Computed values

InSiS3 in R-3; r²SCAN; density-of-states mass of the electrons 0.28 mₑ; density-of-states mass of the holes 2.35 mₑ; electrons' least distance to the next band, among the states near their edge 1.00 eV; electron mass in the lightest direction 0.24 mₑ; electron mass in the heaviest direction 0.40 mₑ; distance from the electrons' edge to the other spin's 0.00 eV
chalcopyrite silver aluminum telluride; r2SCAN+rVV10; density-of-states mass of the electrons 0.14 mₑ; density-of-states mass of the holes 0.60 mₑ; electrons' least distance to the next band, among the states near their edge 0.42 eV; electron mass in the lightest direction 0.14 mₑ; electron mass in the heaviest direction 0.15 mₑ; distance from the electrons' edge to the other spin's 0.00 eV
monoclinic CuRbTe3Zr in P2_1/m, No. 11; r2SCAN+rVV10; density-of-states mass of the electrons 1.40 mₑ; density-of-states mass of the holes 0.93 mₑ; electrons' least distance to the next band, among the states near their edge 0.09 eV; electron mass in the lightest direction 0.24 mₑ; electron mass in the heaviest direction 6.05 mₑ; distance from the electrons' edge to the other spin's 0.00 eV
cubic BaLa2O4 in Fd-3m, No. 227; r2SCAN+rVV10; density-of-states mass of the electrons 0.53 mₑ; density-of-states mass of the holes 3.67 mₑ; electrons' least distance to the next band, among the states near their edge 0.26 eV; electron mass in the lightest direction 0.54 mₑ; electron mass in the heaviest direction 0.54 mₑ; distance from the electrons' edge to the other spin's 0.00 eV
rhombohedral AuInO2 in R-3m, No. 166; r²SCAN; density-of-states mass of the electrons 0.41 mₑ; density-of-states mass of the holes 3.40 mₑ; electrons' least distance to the next band, among the states near their edge 3.67 eV; electron mass in the lightest direction 0.39 mₑ; electron mass in the heaviest direction 0.42 mₑ; distance from the electrons' edge to the other spin's 0.00 eV
orthorhombic AsK2P2 in Fmmm, No. 69; r²SCAN; density-of-states mass of the electrons 2.42 mₑ; density-of-states mass of the holes 0.79 mₑ; mean hole mass in r2SCAN 0.72 mₑ; electrons' least distance to the next band, among the states near their edge 0.05 eV; electron mass in the lightest direction 0.55 mₑ; electron mass in the heaviest direction 3.38 mₑ
orthorhombic CsLaS3Zn in Cmcm, No. 63; r2SCAN+rVV10, without spin-orbit coupling, at 300 K; density-of-states mass of the electrons 1.56 mₑ; density-of-states mass of the holes 5.42 mₑ
trigonal aluminum arsenate (AlAsO4) in P3_121, No. 152; r2SCAN, without spin-orbit coupling, at 300 K; density-of-states mass of the electrons 0.50 mₑ; density-of-states mass of the holes 15.46 mₑ
rhombohedral GaO6Sc3 in R-3, No. 148; r2SCAN+rVV10; density-of-states mass of the electrons 6.33 mₑ; density-of-states mass of the holes 7.28 mₑ; electrons' least distance to the next band, among the states near their edge 0.11 eV; electron mass in the lightest direction 3.57 mₑ; electron mass in the heaviest direction 3.73 mₑ; distance from the electrons' edge to the other spin's 0.00 eV
Mg4VO5 in C2/m; r2SCAN+rVV10; density-of-states mass of the electrons 0.38 mₑ; density-of-states mass of the holes 12.72 mₑ; electrons' least distance to the next band, among the states near their edge 0.93 eV; electron mass in the lightest direction 0.39 mₑ; electron mass in the heaviest direction 0.39 mₑ; distance from the electrons' edge to the other spin's 0.00 eV
rhombohedral Be2F8PbTl2 in R-3m, No. 166; r2SCAN+rVV10; density-of-states mass of the electrons 4.23 mₑ; density-of-states mass of the holes 14.14 mₑ; electrons' least distance to the next band, among the states near their edge 0.69 eV; electron mass in the lightest direction 0.80 mₑ; electron mass in the heaviest direction 6.40 mₑ; distance from the electrons' edge to the other spin's 0.00 eV
wurtzite-stannite CdGeLi2S4; a calculation of effective masses (r2SCAN on HSE06+D3's structure, without spin-orbit coupling); density-of-states mass of the electrons 0.31 mₑ; density-of-states mass of the holes 1.90 mₑ; mean hole mass 1.54 mₑ; electrons' least distance to the next band, among the states near their edge 0.36 eV; electron mass in the lightest direction 0.21 mₑ; electron mass in the heaviest direction 0.39 mₑ
KAlO2 in Fd-3m; r2SCAN+rVV10; density-of-states mass of the electrons 0.45 mₑ; density-of-states mass of the holes 10.92 mₑ; electrons' least distance to the next band, among the states near their edge 3.22 eV; electron mass in the lightest direction 0.45 mₑ; electron mass in the heaviest direction 0.45 mₑ; distance from the electrons' edge to the other spin's 0.00 eV
orthorhombic AlAsSZn in Pmm2, No. 25; r²SCAN; density-of-states mass of the electrons 0.29 mₑ; density-of-states mass of the holes 0.86 mₑ; electrons' least distance to the next band, among the states near their edge 1.11 eV; electron mass in the lightest direction 0.24 mₑ; electron mass in the heaviest direction 0.39 mₑ; distance from the electrons' edge to the other spin's 0.00 eV
rhombohedral magnesium zirconate (MgZrO3) in R3c, No. 161; r2SCAN+rVV10; density-of-states mass of the electrons 9.60 mₑ; density-of-states mass of the holes 20.66 mₑ; electrons' least distance to the next band, among the states near their edge 0.00 eV; electron mass in the lightest direction 2.03 mₑ; electron mass in the heaviest direction 2.32 mₑ; distance from the electrons' edge to the other spin's 0.00 eV
cubic magnesium orthogermanate (Mg2GeO4) in Fd-3m, No. 227; r²SCAN; density-of-states mass of the electrons 0.35 mₑ; density-of-states mass of the holes 8.11 mₑ; electrons' least distance to the next band, among the states near their edge 1.45 eV; electron mass in the lightest direction 0.36 mₑ; electron mass in the heaviest direction 0.36 mₑ; distance from the electrons' edge to the other spin's 0.00 eV
orthorhombic lithium thioantimonate (Li3SbS4) in Pmn2_1, No. 31; a calculation of effective masses (r2SCAN on HSE06+D3's structure, without spin-orbit coupling); density-of-states mass of the electrons 2.59 mₑ; density-of-states mass of the holes 3.97 mₑ; mean hole mass 2.23 mₑ; electrons' least distance to the next band, among the states near their edge 0.00 eV; electron mass in the lightest direction 0.58 mₑ; electron mass in the heaviest direction 2.68 mₑ
melilite-type barium magnesium disilicate; r2SCAN+rVV10; density-of-states mass of the electrons 0.49 mₑ; density-of-states mass of the holes 15.54 mₑ; electrons' least distance to the next band, among the states near their edge 0.97 eV; electron mass in the lightest direction 0.46 mₑ; electron mass in the heaviest direction 0.57 mₑ; distance from the electrons' edge to the other spin's 0.00 eV
orthorhombic BaS3Sn in Pnma, No. 62; r2SCAN+rVV10, without spin-orbit coupling, at 300 K; density-of-states mass of the electrons 1.56 mₑ; density-of-states mass of the holes 2.77 mₑ
tetragonal tricalcium aluminate (Ca3Al2O6) in I4/mmm, No. 139; a calculation of effective masses (r2SCAN on HSE06's structure, without spin-orbit coupling); density-of-states mass of the electrons 0.73 mₑ; density-of-states mass of the holes 2.17 mₑ; mean hole mass 1.07 mₑ; electrons' least distance to the next band, among the states near their edge 0.99 eV; electron mass in the lightest direction 0.59 mₑ; electron mass in the heaviest direction 1.25 mₑ
tetragonal S2Se2TaTl3 in P-42_1m, No. 113; r2SCAN+rVV10; density-of-states mass of the electrons 2.73 mₑ; density-of-states mass of the holes 3.85 mₑ; electrons' least distance to the next band, among the states near their edge 0.00 eV; electron mass in the lightest direction 0.85 mₑ; electron mass in the heaviest direction 1.16 mₑ; distance from the electrons' edge to the other spin's 0.00 eV
orthorhombic CuKS4Y2 in Cmcm, No. 63; r2SCAN+rVV10, without spin-orbit coupling, at 300 K; density-of-states mass of the electrons 0.97 mₑ; density-of-states mass of the holes 1.27 mₑ
CuAl3As2Se2 in P-4m2; r2SCAN+rVV10; density-of-states mass of the electrons 1.14 mₑ; density-of-states mass of the holes 2.39 mₑ; electrons' least distance to the next band, among the states near their edge 0.00 eV; electron mass in the lightest direction 0.32 mₑ; electron mass in the heaviest direction 1.85 mₑ; distance from the electrons' edge to the other spin's 0.00 eV
trigonal Bi2Mg2Te5 in P-3m1, No. 164; r²SCAN; density-of-states mass of the electrons 0.65 mₑ; density-of-states mass of the holes 0.26 mₑ; mean hole mass in r2SCAN 0.29 mₑ; electrons' least distance to the next band, among the states near their edge 0.49 eV; electron mass in the lightest direction 0.22 mₑ; electron mass in the heaviest direction 0.31 mₑ
ilmenite-type MgGeO3 in R-3; r2SCAN, without spin-orbit coupling, at 300 K; density-of-states mass of the electrons 0.36 mₑ; density-of-states mass of the holes 10.87 mₑ
orthorhombic LaPS in Pnma, No. 62; a calculation of effective masses (r2SCAN on HSE06's structure, without spin-orbit coupling); density-of-states mass of the electrons 0.36 mₑ; density-of-states mass of the holes 4.09 mₑ; mean hole mass 2.59 mₑ; electrons' least distance to the next band, among the states near their edge 0.40 eV; electron mass in the lightest direction 0.35 mₑ; electron mass in the heaviest direction 0.40 mₑ
monoclinic F9K2Nb3 in C2/m, No. 12; r2SCAN+rVV10; density-of-states mass of the electrons 25.37 mₑ; density-of-states mass of the holes 22.06 mₑ; electrons' least distance to the next band, among the states near their edge 0.04 eV; distance from the electrons' edge to the other spin's 0.00 eV; electrons' distance to the next band at their edge 0.08 eV; holes' least distance to the next band, among the states near their edge 0.91 eV
BaSr2Y2Cu2PtO10 in Cm; r2SCAN+rVV10; density-of-states mass of the electrons 10.10 mₑ; density-of-states mass of the holes 4.34 mₑ; electrons' least distance to the next band, among the states near their edge 0.96 eV; electron mass in the lightest direction 4.83 mₑ; distance from the electrons' edge to the other spin's 0.09 eV; electrons' distance to the next band at their edge 1.43 eV
cesium silver bismuth chloride double perovskite in Fm-3m, No. 225; r²SCAN; density-of-states mass of the electrons 1.00 mₑ; density-of-states mass of the holes 1.19 mₑ; mean hole mass in r2SCAN 0.46 mₑ; electrons' least distance to the next band, among the states near their edge 1.70 eV; electron mass in the lightest direction 0.40 mₑ; electron mass in the heaviest direction 0.40 mₑ
monoclinic AsCdClO2 in P2_1/m, No. 11; r2SCAN+rVV10; density-of-states mass of the electrons 0.83 mₑ; density-of-states mass of the holes 2.76 mₑ; electrons' least distance to the next band, among the states near their edge 1.14 eV; electron mass in the lightest direction 0.50 mₑ; electron mass in the heaviest direction 1.37 mₑ; distance from the electrons' edge to the other spin's 0.00 eV
cubic Mg3O4Zn in Pm-3m, No. 221; a calculation of effective masses (r2SCAN on HSE06's structure, without spin-orbit coupling); density-of-states mass of the electrons 0.30 mₑ; density-of-states mass of the holes 6.53 mₑ; mean hole mass 0.92 mₑ; electrons' least distance to the next band, among the states near their edge 3.91 eV; electron mass in the lightest direction 0.31 mₑ; electron mass in the heaviest direction 0.31 mₑ
NaTbSe2 in R-3m; r²SCAN; density-of-states mass of the electrons 1.31 mₑ; density-of-states mass of the holes 1.50 mₑ; electrons' least distance to the next band, among the states near their edge 2.42 eV; electron mass in the lightest direction 0.44 mₑ; electron mass in the heaviest direction 0.68 mₑ; distance from the electrons' edge to the other spin's 0.00 eV